Simulation summary

Ga3PAs2 (P3m1), neutral P-on-Ga antisite (site 3 of 6), 36-atom cell / WC / net spin moment of the cell: 0.000 μB / largest spin moment on one atom: 0.000 μB